crystal	symmetry	system	method	work function [eV]
RhNiCu2	R-3m	(11-20) surface, 3.9 Å film	DFT (PBEsol)	4.54